First-principles data

Task: estimate the r²SCAN result for the Zr-Ni-Sn compound Zr2Ni2Sn (P42/mnm, tetragonal).
Answer: mean Zr on-site force constant 137 N/m, mean Ni on-site force constant 104 N/m and mean Sn on-site force constant 122 N/m